Crystal  Space group  System  Method  Remark  Minimum anti-site pair energy [eV]
Sc5AsS6  No. 1  elements: metals  r2SCAN  another defect is cheaper  4.62
Ag2BeSiO4  No. 7  elements: metals  r2SCAN  -  1.99
HfFeSi  No. 62  elements: metals  r2SCAN  -  2.83
C49 zirconium disilicide  -  elements: metals  r2SCAN  -  3.83